In the lab, unstrained MnBi (low-temperature phase, NiAs type, P63/mmc) shows an ordered moment of 4 μB (for Mn, 10 K, neutron diffraction).
Q: What does DFT-r2SCAN give for MnBi [P63/mmc] (+2.4% biaxial strain in the (0001) plane, other dimensions held)?
A: The electronic density of states near the Fermi level (within about 0.2 eV) is 0.390 states/eV per atom, the mean Fermi velocity ⟨v_F⟩ is 5.802 10⁵ m/s, the spin polarization near the Fermi level is -2.45 % and the maximum local spin moment is 3.872 Bohr magnetons.

Task: estimate the revTPSS result for barium iron niobium oxide (Ba2FeNbO6) [P4/mmm, tetragonal] (remark: not the ground state).
Answer: electronic density of states near the Fermi level (within about 0.2 eV) 0.232 states/eV per atom, spin polarization near the Fermi level -42.79 % and maximum local spin moment 3.596 Bohr magnetons

Task: estimate the PW91 result for gamma-VH2 [Fm-3m] (remark: doubtful: the average over energy may be far from the value at the Fermi level itself, and can even change the other way).
Answer: electronic density of states near the Fermi level (within about 0.2 eV) 0.479 states/eV per atom

Q: What does DFT-PBEsol give for L21 InCo2Fe (pressurized to 9 GPa) (remark: doubtful)?
A: The electronic density of states near the Fermi level (within about 0.2 eV) is 0.309 states/eV per atom and the spin polarization near the Fermi level is 32.02 %.